Calculated properties

WC run on cubic beryllium telluride (BeTe) (space group F4̄3m, cubic), +1.2% strain applied along the [110] axis finished: hole mass (harmonic mean over directions) = 0.284 m_e
r2SCAN run on orthorhombic strontium calcium titanium oxide (SrCaTiO₄) (space group Cmcm, orthorhombic), lattice parameters set to SrCaGeO₄ values (remark: doubtful) finished: hole mass (harmonic mean over directions) = 1.386 m_e